PtAl2 [I4/mmm]; DFT (r2SCAN); single-crystal elastic constant C13: 95.14 GPa; single-crystal elastic constant C33: 377.7 GPa; single-crystal elastic constant C44: 104.8 GPa; Hill-averaged Poisson ratio: 0.374
tetragonal TiNbRu₂ [P4/mmm, tetragonal]; DFT-PBE; single-crystal elastic constant C13: 179.0 GPa; single-crystal elastic constant C33: 314.2 GPa; single-crystal elastic constant C44: 85.39 GPa; intraband plasma frequency ωp (isotropic average): 4.691 eV; free-carrier plasma energy in the ab plane: 4.989 eV; orientation-averaged ρλ product: 9.790 10⁻¹⁶ Ω m²
infinite-layer CaCuO₂; DFT-PBE; single-crystal elastic constant C13: 25.90 GPa; single-crystal elastic constant C33: 175.9 GPa; single-crystal elastic constant C44: 32.37 GPa; Hill-averaged Poisson ratio: 0.277; isotropic aggregate VP: 6.604 km s⁻¹; transverse sound velocity vt of the polycrystalline aggregate: 3.667 km s⁻¹
trigonal MgCd₃S₂Se₂ [P3m1, trigonal]; DFT (r2SCAN); single-crystal elastic constant C13: 39.22 GPa; single-crystal elastic constant C33: 90.19 GPa; single-crystal elastic constant C44: 14.06 GPa; Hill-averaged Poisson ratio: 0.363; isotropic aggregate VP: 4.097 km s⁻¹; transverse sound velocity vt of the polycrystalline aggregate: 1.899 km s⁻¹